crystal  space group  case  functional  remark  result
a-GeSe2  -  reaction Ge-Se + HF → Ge-F + H-Se of one molecule with one Ge-Se bond, at one 2.41 Å bond picked as typical, with the attacked Ge bonded to 4 Se, and the leaving Se to 2 Ge at an angle of 103° to the bond, with the molecule beside it, before it reacts  r²SCAN+rVV10  a learned potential made the glass  r(Ge_attacked–Se_leaving) 2.41 angstrom; distance from the molecule-derived F to the attacked Ge site 3.24 angstrom; d(F_molecule–H_transferred) 0.97 angstrom; r(leaving Se···transferred H) 4.16 angstrom
single Au adatom at a close-packed step on the Rh(100) surface  -  -  r²SCAN+rVV10  this method missed its lab check on barriers; the program warned about an electronic state; the slab's magnetism may be an artefact  Ea for hopping on the upper terrace 0.619 eV; Ed for hopping along the lower side of the step edge 0.390 eV; downhill hopping barrier across the step, from the upper edge 0.797 eV; ES barrier for descent by hopping, E_saddle(step) − E_saddle(terrace) 0.208 eV
N3Nb4  I4/mmm  solute Y atoms, rich limits set by the pure elements or spontaneous vacancies, ignoring other compounds  optB86b-vdW on r²SCAN geometries  the same calculation in r2SCAN missed its lab check  equilibrium activation energy for diffusion by the Nb vacancy mechanism, relative to its most stable site (Nb-rich limit) 5.86 eV; activation energy for Nb-vacancy-mediated diffusion at equilibrium under N-rich conditions, referenced to the most stable site 3.85 eV
α-OSn  P4/nmm  hydrogen at an interstitial site next to a fluorine-on-oxygen substitution, charge +2, atom: F with 4 Sn at 2.26 to 2.48 Å and 4 O at 2.51 to 2.72 Å, part of the defect  r²SCAN  -  net Bader charge on F in the ground state -0.83 e
the reactant complex of the gas-phase reaction RuCp2 + Si(NH2)(OSiH3)3 → Ru(NH2)Cp + Si(OSiH3)3(cyclo[CHCHCHCHCH])  -  singlet; second reactant: a molecular model of an amino group on oxide; surface modeled: silicon oxynitride  ωB97X-D3(BJ)  -  entropy change from the isolated reactants at 298 K and 1 bar -176.6 J/(mol K); sum of Hirshfeld atomic charges Σq over the fragment from reactant 1 0.04 e
polar orthorhombic (Pca21) ZrO2 with Ti on 12.5% of the cation sites  -  (001) film at +2% biaxial strain, one quasi-random Zr28Ti4O64 cell, uniform polarization reversal with the polar and spacer layers swapping roles  r²SCAN+rVV10  this method missed its lab check; the path passes a structure below both polar states; real films switch at far lower fields  intrinsic coercive field for forward switching, from the steepest slope of the energy path 19.2 MV/cm; intrinsic Ec from the steepest slope of the path (backward) 26.5 MV/cm
zinc-blende ZnS(110), with one H2S for each top Zn, a third of them split into SH and H  -  Zn atom (in C2H5Zn; bonded to C, and to 3 S of the surface) of the adsorbed product of the step S-H* + ZnEt2 → S-ZnEt* + C2H6, coverage 0.82 per nm²  HSE06 ΔSCF on r²SCAN+rVV10 geometries  its lab check passed, but had no case like this; the surface is metastable, as it has a lower form; the product may have lower forms  ΔBE(Zn 2p3/2) vs. the substrate peak -0.71 eV
amorphous InGaZnO_x (In/Ga/Zn molar ratio 1/3/2)  -  Ga atom (bonded to 4 O; 1.93 Å from the defect) at an O vacancy (charge +2; the missing O was bonded to 2 Ga and 1 Zn; nearest metals Ga at 1.9 Å, Zn at 2.1 Å, Ga at 2.6 Å, Ga at 3.2 Å and Zn at 3.3 Å)  HSE06 on r²SCAN geometries  such values missed their lab check; a learned potential made the glass  ⁷¹Ga C_Q 32.7 MHz
thermal ALD of NiSi on Ni/Si-terminated NiSi(010) (axes b < a < c) from NiCp2, then SiH3N(CH3)2  -  doses: 10 Pa for 2 s then 100 Pa for 10 s, with 5 s purges  a mean-field microkinetic model on r²SCAN+rVV10//rev-vdW-DF2 (worse than guessing on published processes)  this model missed its lab check; growth from the precursor alone may be false; the model has no sink for the precursor's carbon, so any that stays limits growth; no growth of NiSi, with solid C favoured; that may be false, as this functional puts deposition too far uphill  net growth per cycle (GPC) of Ni at 200 °C 0.00 atoms/nm²; net growth per cycle (GPC) of Si at 200 °C 0.00 atoms/nm²; net growth per cycle (GPC) of Ni at 300 °C 0.00 atoms/nm²; net growth per cycle (GPC) of Si at 300 °C 0.00 atoms/nm²
underdense amorphous InGaZnO4 of density 5.24 g/cm³  -  O atom (neighbours Zn at 1.91 Å (which has 3 O), In at 2.06 Å (4 O), In at 2.29 Å (6 O); 1.98 Å from the defect) with the most spin in its sphere at an O vacancy with one H 3.8 Å away (charge 0; as H on metal; the missing O was bonded to 1 In and 2 Zn; the metals nearest to the vacant site are Zn at 1.8 Å, In at 1.9 Å, Zn at 2.1 Å, Zn at 2.5 Å and Zn at 3.2 Å)  r²SCAN  not checked against measurements; a learned potential made the glass; this form is never the stable one in HSE06  A_iso(¹⁷O) -70.0 MHz; smallest-magnitude ¹⁷O A-tensor principal component -46.0 MHz; intermediate-magnitude principal value of the ¹⁷O hyperfine tensor -46.0 MHz; ¹⁷O HFC tensor principal value of greatest magnitude -118 MHz
centrosymmetric orthorhombic (Pbcn) Hf0.75Zr0.25O2 with Ca dopants on 3.12% of the metal sites and dopant-compensating vacancies on 1.56% of the O sites  -  stress-free, one quasi-random Hf23Zr8CaO63 cell  PBEsol  not checked against measurements  relative energy with respect to the ferroelectric Pca2_1 phase 90.7 meV per formula unit
adsorbed PH3 on β-Si3N4(0001) with surface Si–H and NH densities of 6.0 and 6.0 nm⁻²  -  coverage 0.67 per nm², intact  r²SCAN+rVV10  -  total Bader charge summed over the adsorbate atoms, net of nuclear charge 0.02 e; vacuum level shift upon adsorption -0.19 eV
Ga-terminated GaAs(001)/Al2O3 heterostructure  -  Ga dangling bond (backed by two As and one O) (charge +1; 0.9 Å into the GaAs from the interface; nearest its centre are Ga at 0.0 Å, O at 1.8 Å and As at 2.4 Å) in a stack  PBEsol on HSE06 geometries  atoms' shifts narrowly missed their lab check; one small model of the interface  defect-induced initial-state Ga 2p core-level shift for one atom 0.0 Å from the defect center 1.15 eV; defect-induced initial-state O 1s core-level shift for one atom 1.8 Å from the defect center 0.72 eV; defect-induced As 3d BE shift without final-state effects (mean of 2 atoms 2.4 Å from the defect center) 0.55 eV; defect-induced initial-state Ga 2p core-level shift for one atom 3.2 Å from the defect center 0.40 eV; defect-induced initial-state Al 2p core-level shift for one atom 3.3 Å from the defect center 0.37 eV; defect-induced initial-state Ga 2p core-level shift for one atom 3.5 Å from the defect center 0.33 eV
amorphous HfO2 on single-layer MoS2  -  O atom (bonded to 3 Hf at 2.02 to 2.07 Å; 5.0 Å from the defect's centre; 4.8 Å into the amorphous HfO2 from the other interface) at an O vacancy (charge 0; 4.2 Å into the amorphous HfO2 from the interface) in a stack  HSE06 on HSE06+D3(BJ) geometries  one small model of the interface  O IAO charge (ground state) -0.74 e
alpha-quartz O2Si  -  silicon vacancy next to an arsenic-on-silicon substitution, in its lowest form at each charge  HSE06  depends on the cell's size; the supercell may bias an open shell's anisotropy; not checked against measurements  change in formation energy per unit tensile biaxial strain in the (001) plane for charge state +1 with the Fermi level at the valence band maximum 14 meV/%; dE_f/dε for uniaxial stress ∥ [100] (ε > 0 in tension, q = +1, EF = E_VBM, min. over orientations) -53 meV/%; max. dE_f/dε over orientations (uniaxial stress ∥ [100], tensile ε > 0, q = +1, EF = E_VBM) 74 meV/%
alpha-Al2O3  R-3c  germanium-on-aluminum substitution next to a calcium-on-aluminum substitution, in its lowest form at each charge  DD-r²SCAN  not checked against measurements  defect relaxation volume for q = 0 12.6 Å3; dE_f/dε for biaxial strain in the (001) plane, tension positive, q = 0 -431 meV/%; dE_f/dε (uniaxial stress ∥ [100], tensile ε > 0, q = 0) -152 meV/%